Relaxed structures from a DFT study of the reaction P(SiH3)3(g) → P(SiH3)2* + SiH3* (dissociative adsorption) at the two atoms of one dimer (bare Ge and bare Ge) on otherwise H-covered Ge(001)-2×1

They can include metastable forms and reference structures, such as a clean host or a free molecule. Learned potentials proposed many of the starting structures, and made any amorphous part.

A molecule (9 H, 1 P and 3 Si atoms), relaxed in r2SCAN+rVV10:
13
pbc="F F F"
P -0.694 -0.878 0.539
Si -0.524 -0.742 -1.696
H -1.82 -0.265 -2.238
H 0.551 0.187 -2.133
H -0.237 -2.094 -2.233
Si 1.511 -0.73 0.938
H 1.737 -0.821 2.401
H 2.187 -1.868 0.267
H 2.099 0.539 0.439
Si -1.122 1.303 0.862
H -0.741 1.656 2.252
H -0.373 2.178 -0.077
H -2.575 1.536 0.679

A slab (112 Ge, 55 H, 1 P and 3 Si atoms), relaxed in r2SCAN+rVV10 with the first 64 atoms held:
171
Lattice="16.001 0 0 0 16.001 0 0 0 27.5" pbc="T T F"
H 2 0.829 6
H 6 0.829 6
H 10.001 0.829 6
H 14.001 0.829 6
H 2 3.171 6
H 6 3.171 6
H 10.001 3.171 6
H 14.001 3.171 6
H 2 4.829 6
H 6 4.829 6
H 10.001 4.829 6
H 14.001 4.829 6
H 2 7.171 6
H 6 7.171 6
H 10.001 7.171 6
H 14.001 7.171 6
H 2 8.83 6
H 6 8.83 6
H 10.001 8.83 6
H 14.001 8.83 6
H 2 11.172 6
H 6 11.172 6
H 10.001 11.172 6
H 14.001 11.172 6
H 2 12.83 6
H 6 12.83 6
H 10.001 12.83 6
H 14.001 12.83 6
H 2 15.172 6
H 6 15.172 6
H 10.001 15.172 6
H 14.001 15.172 6
Ge 2 2 7
Ge 6 2 7
Ge 10.001 2 7
Ge 14.001 2 7
Ge 2 6 7
Ge 6 6 7
Ge 10.001 6 7
Ge 14.001 6 7
Ge 2 10.001 7
Ge 6 10.001 7
Ge 10.001 10.001 7
Ge 14.001 10.001 7
Ge 2 14.001 7
Ge 6 14.001 7
Ge 10.001 14.001 7
Ge 14.001 14.001 7
Ge 0 2 8.414
Ge 4 2 8.414
Ge 8.001 2 8.414
Ge 12.001 2 8.414
Ge 0 6 8.414
Ge 4 6 8.414
Ge 8.001 6 8.414
Ge 12.001 6 8.414
Ge 0 10.001 8.414
Ge 4 10.001 8.414
Ge 8.001 10.001 8.414
Ge 12.001 10.001 8.414
Ge 0 14.001 8.414
Ge 4 14.001 8.414
Ge 8.001 14.001 8.414
Ge 12.001 14.001 8.414
Ge 4.033 -0.001 9.822
Ge 7.972 0 9.821
Ge 12.037 -0.001 9.818
Ge 15.972 0 9.82
Ge 4.03 4.001 9.823
Ge 7.974 4.002 9.825
Ge 12.027 4.002 9.827
Ge 15.961 4.001 9.823
Ge 4.029 8 9.822
Ge 7.973 8 9.821
Ge 12.034 7.998 9.825
Ge 15.962 8 9.821
Ge 4.03 12.001 9.821
Ge 7.975 12 9.824
Ge 12.036 12.002 9.82
Ge 15.965 12 9.822
Ge 2.002 -0.001 11.149
Ge 10.006 0.001 11.143
Ge 1.995 3.997 11.145
Ge 1.996 7.998 11.145
Ge 1.998 12 11.146
Ge 9.999 4.014 11.166
Ge 9.999 7.997 11.152
Ge 10.009 12.001 11.152
Ge 6.002 -0.002 11.319
Ge 14.005 0.002 11.316
Ge 6.002 3.999 11.318
Ge 13.994 4.009 11.326
Ge 6.002 7.999 11.315
Ge 14.002 7.998 11.326
Ge 6.001 12.003 11.315
Ge 13.999 11.992 11.324
Ge 2 1.999 12.512
Ge 10.012 1.998 12.505
Ge 1.987 5.997 12.507
Ge 10.017 6.016 12.546
Ge 1.991 9.999 12.507
Ge 10.046 9.995 12.513
Ge 2 13.999 12.512
Ge 10.01 14.005 12.508
Ge 6.002 1.999 12.78
Ge 13.998 2.001 12.776
Ge 5.995 6.002 12.78
Ge 13.963 6.003 12.798
Ge 5.996 10 12.772
Ge 13.971 9.996 12.792
Ge 6.004 13.999 12.783
Ge 14 14.002 12.772
Ge 8.131 10.022 14.034
Ge 0.114 1.999 14.068
Ge 3.884 1.997 14.071
Ge 8.127 1.993 14.056
Ge 11.888 2.008 14.073
Ge 0.099 5.997 14.061
Ge 3.874 5.992 14.06
Ge 8.102 5.99 14.097
Ge 11.872 6.119 14.139
Ge 11.882 9.878 14.129
Ge 0.103 9.998 14.059
Ge 3.876 9.998 14.065
Ge 0.113 14.001 14.066
Ge 3.884 14 14.072
Ge 8.127 14.006 14.067
Ge 11.891 13.996 14.068
Ge 8.959 8.022 15.213
Ge 0.749 -0.001 15.329
Ge 3.245 -0.001 15.332
Ge 8.765 0.002 15.329
Ge 11.26 0 15.328
Ge 0.744 4.002 15.327
Ge 3.24 3.998 15.328
Ge 8.787 3.979 15.319
Ge 11.285 4.036 15.308
Ge 0.735 7.997 15.32
Ge 3.228 7.991 15.311
Ge 0.739 11.996 15.324
Ge 3.233 11.999 15.325
Ge 8.805 12.005 15.304
Ge 11.3 11.963 15.295
Ge 11.476 8.003 15.76
H 5.841 10.197 16.326
H 3.781 -0.002 16.775
H 8.222 0.006 16.77
H 11.789 -0.001 16.774
H 8.236 3.93 16.756
H 0.216 3.999 16.773
H 3.779 4.007 16.772
H 11.771 3.986 16.77
H 0.214 7.998 16.769
H 3.766 7.973 16.757
H 0.213 11.997 16.771
H 3.766 11.993 16.774
H 8.263 11.988 16.75
H 11.786 12.017 16.758
H 0.215 15.998 16.772
P 7.976 8.297 17.43
H 6.181 5.836 17.527
Si 6.282 9.795 17.678
H 10.224 10.201 18.203
Si 7.193 6.431 18.427
H 5.203 9.118 18.433
H 6.808 10.94 18.454
H 8.348 5.535 18.647
Si 9.553 9.06 18.86
H 10.477 7.953 19.181
H 6.587 6.83 19.721
H 8.831 9.503 20.08

A slab (112 Ge, 55 H, 1 P and 3 Si atoms), relaxed in r2SCAN+rVV10 with the first 64 atoms held:
171
Lattice="16.001 0 0 0 16.001 0 0 0 27.5" pbc="T T F"
H 2 0.829 6
H 6 0.829 6
H 10.001 0.829 6
H 14.001 0.829 6
H 2 3.171 6
H 6 3.171 6
H 10.001 3.171 6
H 14.001 3.171 6
H 2 4.829 6
H 6 4.829 6
H 10.001 4.829 6
H 14.001 4.829 6
H 2 7.171 6
H 6 7.171 6
H 10.001 7.171 6
H 14.001 7.171 6
H 2 8.83 6
H 6 8.83 6
H 10.001 8.83 6
H 14.001 8.83 6
H 2 11.172 6
H 6 11.172 6
H 10.001 11.172 6
H 14.001 11.172 6
H 2 12.83 6
H 6 12.83 6
H 10.001 12.83 6
H 14.001 12.83 6
H 2 15.172 6
H 6 15.172 6
H 10.001 15.172 6
H 14.001 15.172 6
Ge 2 2 7
Ge 6 2 7
Ge 10.001 2 7
Ge 14.001 2 7
Ge 2 6 7
Ge 6 6 7
Ge 10.001 6 7
Ge 14.001 6 7
Ge 2 10.001 7
Ge 6 10.001 7
Ge 10.001 10.001 7
Ge 14.001 10.001 7
Ge 2 14.001 7
Ge 6 14.001 7
Ge 10.001 14.001 7
Ge 14.001 14.001 7
Ge 0 2 8.414
Ge 4 2 8.414
Ge 8.001 2 8.414
Ge 12.001 2 8.414
Ge 0 6 8.414
Ge 4 6 8.414
Ge 8.001 6 8.414
Ge 12.001 6 8.414
Ge 0 10.001 8.414
Ge 4 10.001 8.414
Ge 8.001 10.001 8.414
Ge 12.001 10.001 8.414
Ge 0 14.001 8.414
Ge 4 14.001 8.414
Ge 8.001 14.001 8.414
Ge 12.001 14.001 8.414
Ge 4.031 0 9.821
Ge 7.969 0 9.82
Ge 12.038 0 9.816
Ge 15.972 0 9.82
Ge 4.034 4.002 9.825
Ge 7.972 4.003 9.828
Ge 12.028 4 9.82
Ge 15.967 4 9.82
Ge 4.031 8 9.825
Ge 7.973 8.001 9.824
Ge 12.031 8 9.825
Ge 15.962 8.001 9.821
Ge 4.034 11.999 9.825
Ge 7.972 11.998 9.828
Ge 12.028 12.001 9.82
Ge 15.967 12.002 9.82
Ge 2.001 0 11.15
Ge 10.006 0 11.135
Ge 1.999 3.999 11.145
Ge 1.996 8 11.146
Ge 1.999 12.002 11.146
Ge 10.002 4.01 11.159
Ge 9.999 8 11.158
Ge 10.002 11.991 11.16
Ge 5.999 0 11.318
Ge 14.005 0 11.313
Ge 6.003 4.007 11.33
Ge 13.996 4.001 11.311
Ge 6.003 8.001 11.322
Ge 14 8 11.323
Ge 6.003 11.994 11.33
Ge 13.996 12 11.311
Ge 2 2.001 12.512
Ge 10.01 1.995 12.499
Ge 1.989 5.999 12.508
Ge 10.031 6.01 12.536
Ge 1.99 10.002 12.508
Ge 10.03 9.99 12.538
Ge 2 14 12.513
Ge 10.01 14.006 12.499
Ge 6 2 12.782
Ge 13.999 1.999 12.769
Ge 6 6.014 12.802
Ge 13.965 5.99 12.774
Ge 6 9.987 12.802
Ge 13.965 10.011 12.773
Ge 5.999 14.001 12.782
Ge 13.999 14.001 12.769
Ge 0.085 5.986 14.041
Ge 0.085 10.015 14.041
Ge 0.112 1.999 14.065
Ge 3.881 2 14.074
Ge 8.126 1.992 14.052
Ge 11.888 2.003 14.061
Ge 3.865 6.001 14.08
Ge 8.131 5.998 14.096
Ge 11.893 6.11 14.124
Ge 11.894 9.891 14.124
Ge 3.866 9.999 14.081
Ge 8.13 10.004 14.098
Ge 0.112 14.002 14.065
Ge 3.881 14 14.075
Ge 8.127 14.011 14.052
Ge 11.889 13.997 14.062
Ge 9.052 8 15.232
Ge 0.746 0 15.327
Ge 3.241 0 15.333
Ge 8.765 0.001 15.324
Ge 11.26 0 15.322
Ge 0.735 4.004 15.325
Ge 3.231 3.998 15.335
Ge 8.791 3.978 15.311
Ge 11.293 4.029 15.296
Ge 0.663 8 15.292
Ge 3.142 8 15.305
Ge 0.735 11.997 15.324
Ge 3.231 12.002 15.336
Ge 8.792 12.025 15.31
Ge 11.293 11.972 15.297
Ge 11.552 8.001 15.742
H 8.222 3.942 16.744
H 5.765 6.746 16.677
H 0.15 8 16.743
H 5.767 9.23 16.67
H 8.222 12.063 16.743
H 0.21 -0.001 16.77
H 3.775 0 16.777
H 8.221 0 16.764
H 11.791 0 16.768
H 0.199 4.006 16.767
H 3.766 4.005 16.78
H 11.794 3.968 16.754
H 3.585 7.999 16.792
H 0.198 11.995 16.767
H 3.765 11.997 16.782
H 11.794 12.034 16.755
Si 6.05 7.99 17.425
P 8.301 7.995 17.525
H 10.094 5.537 17.91
H 10.081 10.459 17.925
Si 9.022 6.191 18.687
Si 8.994 9.811 18.686
H 5.434 7.995 18.772
H 7.857 5.301 18.895
H 7.823 10.701 18.857
H 9.53 6.684 19.988
H 9.475 9.334 20.002

A slab (112 Ge, 55 H, 1 P and 3 Si atoms), relaxed in r2SCAN+rVV10 with the first 64 atoms held:
171
Lattice="16.001 0 0 0 16.001 0 0 0 27.5" pbc="T T F"
H 2 0.829 6
H 6 0.829 6
H 10.001 0.829 6
H 14.001 0.829 6
H 2 3.171 6
H 6 3.171 6
H 10.001 3.171 6
H 14.001 3.171 6
H 2 4.829 6
H 6 4.829 6
H 10.001 4.829 6
H 14.001 4.829 6
H 2 7.171 6
H 6 7.171 6
H 10.001 7.171 6
H 14.001 7.171 6
H 2 8.83 6
H 6 8.83 6
H 10.001 8.83 6
H 14.001 8.83 6
H 2 11.172 6
H 6 11.172 6
H 10.001 11.172 6
H 14.001 11.172 6
H 2 12.83 6
H 6 12.83 6
H 10.001 12.83 6
H 14.001 12.83 6
H 2 15.172 6
H 6 15.172 6
H 10.001 15.172 6
H 14.001 15.172 6
Ge 2 2 7
Ge 6 2 7
Ge 10.001 2 7
Ge 14.001 2 7
Ge 2 6 7
Ge 6 6 7
Ge 10.001 6 7
Ge 14.001 6 7
Ge 2 10.001 7
Ge 6 10.001 7
Ge 10.001 10.001 7
Ge 14.001 10.001 7
Ge 2 14.001 7
Ge 6 14.001 7
Ge 10.001 14.001 7
Ge 14.001 14.001 7
Ge 0 2 8.414
Ge 4 2 8.414
Ge 8.001 2 8.414
Ge 12.001 2 8.414
Ge 0 6 8.414
Ge 4 6 8.414
Ge 8.001 6 8.414
Ge 12.001 6 8.414
Ge 0 10.001 8.414
Ge 4 10.001 8.414
Ge 8.001 10.001 8.414
Ge 12.001 10.001 8.414
Ge 0 14.001 8.414
Ge 4 14.001 8.414
Ge 8.001 14.001 8.414
Ge 12.001 14.001 8.414
Ge 4.031 0 9.821
Ge 7.969 0 9.82
Ge 12.038 0 9.816
Ge 15.972 0 9.82
Ge 4.034 4.002 9.825
Ge 7.972 4.003 9.828
Ge 12.028 4 9.82
Ge 15.967 4 9.82
Ge 4.031 8 9.825
Ge 7.973 8 9.824
Ge 12.031 8 9.825
Ge 15.962 8.001 9.821
Ge 4.034 11.999 9.825
Ge 7.972 11.998 9.828
Ge 12.027 12.001 9.82
Ge 15.966 12.002 9.819
Ge 2.001 0.001 11.15
Ge 10.006 -0.001 11.136
Ge 1.999 4 11.146
Ge 1.995 8.001 11.145
Ge 1.998 12.004 11.144
Ge 10.002 4.009 11.159
Ge 9.999 7.999 11.157
Ge 10.002 11.99 11.16
Ge 5.999 0 11.318
Ge 14.005 0 11.313
Ge 6.003 4.007 11.33
Ge 13.997 4.001 11.311
Ge 6.003 8.001 11.322
Ge 14 8 11.323
Ge 6.003 11.994 11.33
Ge 13.996 12.001 11.311
Ge 2.001 2.002 12.512
Ge 10.012 1.994 12.498
Ge 1.99 6.001 12.509
Ge 10.03 6.009 12.536
Ge 1.988 10.004 12.505
Ge 10.031 9.989 12.536
Ge 2 14.001 12.512
Ge 10.009 14.005 12.499
Ge 6 2 12.781
Ge 14 1.999 12.77
Ge 6 6.014 12.802
Ge 13.966 5.99 12.773
Ge 6.001 9.987 12.801
Ge 13.964 10.011 12.773
Ge 6 14.001 12.782
Ge 13.999 14.002 12.769
Ge 0.086 5.987 14.041
Ge 0.085 10.016 14.039
Ge 0.113 2 14.065
Ge 3.882 2.002 14.074
Ge 8.128 1.989 14.05
Ge 11.889 2.004 14.064
Ge 3.866 6.004 14.082
Ge 8.13 5.994 14.097
Ge 11.893 6.11 14.122
Ge 11.893 9.889 14.124
Ge 3.864 10.002 14.075
Ge 8.132 10 14.097
Ge 0.112 14.003 14.065
Ge 3.881 14.001 14.074
Ge 8.126 14.008 14.054
Ge 11.888 13.997 14.061
Ge 9.053 7.995 15.232
Ge 0.746 0.001 15.327
Ge 3.242 0.001 15.333
Ge 8.765 -0.001 15.324
Ge 11.261 -0.001 15.322
Ge 0.736 4.005 15.325
Ge 3.232 4 15.336
Ge 8.794 3.974 15.309
Ge 11.294 4.031 15.298
Ge 0.661 8.003 15.291
Ge 3.14 8.006 15.302
Ge 0.735 11.998 15.323
Ge 3.231 12.003 15.334
Ge 8.791 12.02 15.312
Ge 11.294 11.971 15.296
Ge 11.552 7.998 15.743
H 5.758 6.833 16.649
H 5.771 9.318 16.638
H 8.229 3.93 16.742
H 0.152 8.003 16.743
H 8.223 12.051 16.747
H 0.212 0 16.771
H 3.775 0.001 16.777
H 8.223 0.001 16.765
H 11.79 -0.001 16.769
H 0.2 4.006 16.768
H 3.766 4.006 16.782
H 11.789 3.975 16.758
H 3.586 8.019 16.789
H 0.199 11.994 16.766
H 3.764 11.996 16.78
H 11.796 12.036 16.753
Si 6.037 8.078 17.398
P 8.287 8.02 17.52
H 10.127 10.448 17.855
H 10.025 5.549 18.075
H 7.672 5.292 18.733
Si 8.853 6.183 18.714
H 5.41 8.086 18.74
Si 9.091 9.792 18.678
H 7.954 10.695 18.968
H 9.665 9.265 19.937
H 9.174 6.638 20.087
